First-principles data

[MACE-MPA-0+D3(BJ) (machine-learned potential)] (100) ordered Mg₀.₄Zn₀.₆O surface (#12), 3.4 Å film: surface energy γ = 1.25 J m-2
[rev-vdW-DF2+U] (0001) corundum vanadium trioxide surface (#167), 9.5 Å film (remark: doubtful: it includes the strain energy of another functional's geometry): surface energy γ = 2.19 J m-2